1. BaGaAl (P4/nmm), neutral Ga-on-Al antisite, 24-atom cell, from the pure elements: DFT (PBEsol) formation energy -0.1 eV
2. cesium potassium chromium bromide (Cs2KCrBr6) (No. 225), (110) slab, t_film = 7.9 Å: hybrid DFT (HSE06) magnetization M 0.3 μB per atom
3. intermetallic Y3NiIn2Ga3 (No. 189), (10-10) slab, t_film = 6.1 Å: DFT (PBEsol) work function Φ 3.5 eV
4. cesium copper sulfide (CsCuS4) (No. 19), Ag_Cu center, with 25% silver: hybrid DFT (HSE06) lattice parameter a 5.376 Å, unit-cell parameter b 9.136 Å, unit-cell edge length c 13.93 Å, average distance from the dopant site to its 4 nearest neighbors 2.553 Å, lattice volume change on a per-atom basis 2.038 %